Simulation summary

When tetragonal Co3 Ge4 La2 Ru1 [P-4m2] is calculated with SCAN (remark: doubtful: it includes the strain energy of another functional's geometry), the E_f is -0.7 eV/atom.